## amorphous SiO2 with a methylated surface, used as a model of SiOCH, having 2.8 Si-CH3 and 1.4 OH per square nanometer, reaction Ru(tmm)(CO)3 → Ru(tmm)(CO)2* + CO (Ru(tmm)(CO)3 = tricarbonyl(trimethylenemethane)ruthenium) at a full inhibitor layer of butanoic acid (bound by nPrCOOH + OH* → C4H7O2* + H2O; 0.7 per nm²), 1.45 nm² supercell, gas pressure 10 Pa
transition-state theory on HSE06-D3(BJ)//r2SCAN+rVV10 results
remark: not checked against measurements; an unconfirmed saddle; one patch of a glass that a learned potential made; the slab may have a lower form; with estimated vibrations
log10(net TOF / s⁻¹) at 150 °C, without competing reactions: -15.0
log10(net TOF / s⁻¹) at 250 °C, without competing reactions: -12.2
log10(net TOF / s⁻¹) at 350 °C, without competing reactions: -10.3

## gaseous SnCl3(SMe), name: trichloro(methanethiolato)tin
ωB97M-V without VV10//ωB97X-D3(BJ) results
remark: not checked against measurements
rotationally averaged electronic polarisability in the static limit: 16.9 Å^3